DFT results

* monoclinic Sr2AgSn in P2_1/m: r2SCAN meta-GGA mean distance from the Sn site to its 2 nearest neighbours 2.915 Å